Crystal, Symmetry, Functional, Electronic density of states near the Fermi level (within about 0.4 eV) [states/eV per atom]
monoclinic Hf2Bi3Sb3, #8, OFR2, 0.483